Simulation summary

Calculations on a Cd-for-Al substitution (Cd_Al) in ordered AlSb0.125As0.875 (F-43m, no. 216) (an ordered alloy, on the 16e site with 3 As + 1 Sb neighbours at a mean 2.49 Å) with DD-RSH-CAM yield a distance from the Cd atom to its nearest neighbour, As (charge 0) of 2.58 Å, a displacement of the Cd atom from the lattice site (charge 0) of 0.14 Å, a distance from the Cd atom to its nearest neighbour, As (charge -1) of 2.60 Å and a displacement of the Cd atom from the lattice site (charge -1) of 0.09 Å.